PET-MAD-S 1.6 (machine-learned potential) predicts that ordered MgAs0.5P3.5 (P1, triclinic) (-1% biaxial strain in the (001) plane) has a volume of 20 Å³/atom.